(101) surface of α-cristobalite SiO2 with 4.9 Q³ silanols/nm², band of the torsion of NH2 bonded to Hf (mixed with the motion of the slab's own bonds; one mode per cell) at the reacting site after the step O-HfCl3* + NH3 → O-HfCl2(NH2)* + HCl (earlier: HfCl4 binds at O-H and loses Cl as HCl), cell covering 1.6 square nanometres
functional: r2SCAN+rVV10
remark: the product may have lower forms; less sure, as it couples to atoms that were held
share of the named motion in the band: 72 %